Calculated properties

Co2Pd2Ni5 (C2/m), (100) surface, 15.4 Å film
functional: r2SCAN
magnetic moment: 0.93 μB/atom

tetragonal Hf<sub>3</sub>MnIr<sub>2</sub> (110) (P4/mmm), 4.6 Å thin film
functional: PBEsol
magnetic moment: 0.29 μB/atom

tetragonal PtNi<sub>4</sub>Cu<sub>4</sub> (100) (I4/mmm), 7.6 Å thin film
functional: HSE06
remark: doubtful
magnetic moment: 0.45 μB/atom

U2N3 (P-3m1), (0001) surface, 17.0 Å film
functional: rVV10
magnetic moment: 0.60 μB/atom

CrCo5 (Cm), (010) surface, 4.9 Å film
functional: vdW-DF2
magnetic moment: 1.08 μB/atom

cubic TiMnRhGe (110) (F-43m), 12.6 Å thin film
functional: BLYP
magnetic moment: 0.20 μB/atom

MnAuZn2 (I-4m2), (100) surface, 4.0 Å film
functional: HSE12s
magnetic moment: 1.21 μB/atom

tetragonal Fe<sub>2</sub>Ge (101) (I4/mmm), 11.3 Å thin film
functional: r2SCAN+rVV10
magnetic moment: 1.77 μB/atom